Computed values

Crystal & Symmetry & Functional & Result \\
\hline
ordered Mg0.5Cd0.5Se & Amm2 & DD-r2SCANH & calculated band gap 2.90 eV \\
MoTaNb2 & Fm-3m & LDA+SOC & density of states within about 0.2 eV of the Fermi level 1.063 states/eV per atom; mean Fermi velocity 5.894 10⁵ m/s \\